compound & space group & system & functional & result & experiment \\
\hline
cubic BaBiS3 (barium bismuth sulfide) & Pm-3m & - & WC & theoretical energy gap 0.0 eV & - \\
cubic V-W-Fe compound VWFe4 & F-43m & - & PBEsol & ΔE_f -0.1 eV/atom & - \\
rock salt ZnTe & - & - & LDA & DOS within ~0.2 eV of E_F 0.491 states/eV per atom; Hill shear modulus 29.72 GPa; VRH Young's modulus 78.31 GPa; elastic modulus C11 130.9 GPa; elastic modulus C12 41.87 GPa; elastic modulus C44 22.56 GPa & ZnTe (F-43m): shear modulus 23.5 GPa, Young's modulus 60 GPa (polycrystal, 298 K) \\
B2 PuTe & - & - & LDA (VWN) & DOS within ~0.2 eV of E_F 2.732 states/eV per atom; ⟨v_F⟩ 0.921 10⁵ m/s; spin polarisation of the electronic states near the Fermi level 92.65 %; max. atomic spin moment m_s 5.266 μ_B & - \\
monoclinic ordered In0.625Ga0.375As & Pm & - & r²SCAN & cell volume per atom 26 Å³/atom & - \\
zinc blende MnTe & - & (111) biaxial strain, ε = -0.75% & PBEsol+DMFT & theoretical energy gap 0.6 eV & MnTe (zincblende, F-43m): band gap 3.2 eV (film, s-p bandgap, MBE epilayer, optical reflectance) \\
tetragonal Mo-Al compound Mo2Al3 & I4/mmm & (001) biaxial strain, ε = -1.2% & HISS & theoretical energy gap 0.0 eV & - \\
tetragonal La2Rh4NiAs3 (lanthanum rhodium nickel arsenide) & P-4m2 & - & LDA & DOS within ~0.2 eV of E_F 0.849 states/eV per atom & - \\
monoclinic GaB3N2P2 & Pm & - & PBEsol & DOS within ~0.2 eV of E_F 0.171 states/eV per atom & - \\
cubic KVCl6 (potassium vanadium chloride) & F-43m & ε_[111] = +2%, uniaxial & PBEsol & total energy per atom referenced to zero strain 0.242 meV atom⁻¹; longitudinal stress in uniaxial tension (+) or compression (−) 0.219 GPa & - \\
tetragonal Sr-Ca-Mg-Al compound SrCaMgAl7 & P-4m2 & - & HSE06 & theoretical energy gap 0.0 eV & - \\
Mo2Ni7 & C2/m & - & MGGAC & optical reflectance for 589 nm light 69.34 %; refractive index n (λ = 589 nm) 3.322; Im(ñ) at 589 nm 4.966; refractive index n (λ = 193 nm) 0.889; Im(ñ) at 193 nm 1.975 & - \\